Simulation summary

Formula, Symmetry, System, Theory, Remark, Result
rhombohedral Ti-Ag-Al compound Ti2AgAl3, No. 166, "substitutional mercury on the aluminum site, substitution level 1/12", PBEsol, -, D(E) averaged from about 0.4 eV below to about 0.4 eV above EF 0.877 states/eV per atom; near-EF spin polarization -5.54 %; M_tot per cell 2.59 μB; highest spin magnetic moment among all atomic sites 0.296 μB
trigonal cesium strontium manganese bromide (Cs2SrMnBr6), No. 164, "neutral vacant cesium site, supercell size: 30 atoms, reference: pure elements", HSE06, doubtful: it includes the strain energy of another functional's geometry, defect formation enthalpy ΔHf 4.9 eV
orthorhombic thorium chromium sulfide (ThCrS3), No. 62, "(001) facet, 8.8 Å thin film", HSE06, not the ground state; doubtful: it includes the strain energy of another functional's geometry, surface energy γ 0.6 J m-2
tetragonal Ti-Pd-Ag compound Ti2Pd2Ag, No. 127, "(100) facet, 3.7 Å thin film", HISS, -, calculated band gap 0.0 eV
SrScPt2In, I-4m2, "Nb substituting for Sc, 1 in 5", r²SCAN+D3(BJ)-ATM, -, ΔE_sub 1.9 eV
TaPtCu4, F-43m, -, LDA, "doubtful: the average over energy may be far from the value at the Fermi level itself, and can even change the other way", D(E) averaged from about 0.4 eV below to about 0.4 eV above EF 0.440 states/eV per atom
tetragonal calcium rhodium gallium germanide (CaRh2GaGe), No. 107, "(100) facet, 6.2 Å thin film", r²SCAN+SOC, -, D(E) averaged from about 0.2 eV below to about 0.2 eV above EF 0.622 states/eV per atom
rhombohedral Hf-Zr-Ir-W compound HfZrIr3W, No. 160, -, MACE-MPA-0 (machine-learned potential), doubtful: the cell and its end members may not have kept one structure, formation energy referenced to the F-43m phases of HfZrW4 and HfZrIr4 -108.1 meV/atom
ScZrRuGa, P4mm, "(110) surface, 11.5 Å film", r²SCAN+SOC, -, surface energy γ 1.8 J m-2
tetragonal Mg-Sc-Ir compound MgSc3Ir2, No. 123, "substitutional calcium on the magnesium site, substitution level 1/4", MACE-MPA-0 (machine-learned potential), doubtful: it relaxed to a cell whose proportions differ from the given one's by over 8%, ΔE_sub 0.7 eV
zinc-blende GaAs, -, "substitutional antimony on the gallium site, substitution level 1/16", PBEsol+D3(BJ), doubtful: it includes the strain energy of another functional's geometry, ΔE_sub 2.4 eV
rhombohedral Ta-Nb-Ni compound Ta5Nb2Ni6, No. 166, -, PET-OMat-S (machine-learned potential), -, cell volume per atom 15 Å3/atom
B20 PtAl, -, "substitutional ruthenium on the platinum site, substitution level 1/16", rev-vdW-DF2, doubtful: it includes the strain energy of another functional's geometry, ΔE_sub 1.4 eV
monoclinic Al1 As6 Ga4 In3 Sb2, No. 8, -, HSE06, doubtful: it includes the strain energy of another functional's geometry, formation energy referenced to the Cmm2 phases of Ga2Al2As3Sb and Ga2In2As3Sb 5.897 meV/atom
monoclinic C5 Ca4 Fe1 Mn1 Ni1, No. 8, -, HSE06, doubtful, cell volume per atom 17 Å3/atom
orthorhombic As6 Cs1 Hg4 Mg4 Rb1, No. 69, -, LDA, doubtful: it includes the strain energy of another functional's geometry, formation energy referenced to the Pmmm phases of CsMg2Hg2As3 and RbMg2Hg2As3 0.898 meV/atom
monoclinic As3 In4 N1, No. 4, "substitutional aluminum on the indium site (site 2 of 4), substitution level 1/16", r²SCAN+SOC, doubtful: it includes the strain energy of another functional's geometry, ΔE_sub -0.6 eV
orthorhombic nickel tin antimonide (Ni2SnSb), No. 57, -, PBEsol, -, lowest optical phonon frequency at Γ (imaginary shown as negative) 73.09 cm-1
rhombohedral Ni-Sn-Bi compound NiSnBi, No. 166, -, PBEsol, -, lowest optical phonon frequency at Γ (imaginary shown as negative) 46.93 cm-1
Zr4GaSnN2, P-6m2, -, mBEEF, -, D(E) averaged from about 0.4 eV below to about 0.4 eV above EF 0.398 states/eV per atom
monoclinic Sr-Y-Pd compound SrY3Pd4, No. 8, -, r²SCAN, -, cell volume per atom 23 Å3/atom
Fe-Ni compound Fe4Ni5, -, "(100) slab, roughly 11 Å in thickness, a {110} face of the cubic parent, outermost iron substituted with manganese", HSE06, -, calculated band gap 0.0 eV
Mg6In2Ga, P-62m, "Zn substituting for In, 1 in 6", WC, doubtful, D(E) averaged from about 0.4 eV below to about 0.4 eV above EF 0.311 states/eV per atom
Zr-Au-Ga compound ZrAuGa, -, "(110) slab, thickness ~13 Å, Tl replacing the outermost Ga atoms", LDA, -, workfunction 4.4 eV
hexagonal vanadium tungsten boride (VW3B8), No. 191, -, HSE06, -, calculated band gap 0.0 eV
Mg2VBr6, C2/m, -, TASK, -, highest spin magnetic moment among all atomic sites 2.787 μB
cubic Zr-Au-Zn compound ZrAuZn2, No. 216, "(110) facet, 6.8 Å thin film", PBEsol, -, D(E) averaged from about 0.2 eV below to about 0.2 eV above EF 0.629 states/eV per atom
rhombohedral Rb4 Se1 Te1, No. 166, "(11-20) facet, 11.6 Å thin film", HSE06, -, calculated smallest valence-to-conduction band gap at the same k-point 2.300 eV
orthorhombic hafnium telluride (HfTe5), No. 63, "substitutional vanadium on the hafnium site, substitution level 1/6", rVV10, -, lattice constant a 4.037 Å; unit cell dimension b 14.68 Å; lattice parameter c 13.84 Å; mean dopant-site bond length (CN = 8) 2.897 Å; relative change in mean atomic volume -0.952 %
ScCu4Al, F-43m, "Ge substituting for Al, 1 in 4", r²SCAN, -, lattice constant a 6.893 Å; mean dopant-site bond length (CN = 16) 2.910 Å; relative change in mean atomic volume 0.022 %
tetragonal Ta-Ru compound Ta4Ru, No. 87, "(100) facet, 7.2 Å thin film", r²SCAN, -, nearest-neighbor distance averaged over all atoms 2.668 Å; extent of the slab's atomic coordinates along the surface normal 6.298 Å; minimum interatomic distance 2.625 Å
tetragonal indium gallium aluminum nitride (InGa6AlN8), No. 115, "neutral vacant gallium site (site 2 of 2), 32-site supercell", HSE06, doubtful, calculated largest gap near EF 0.941 eV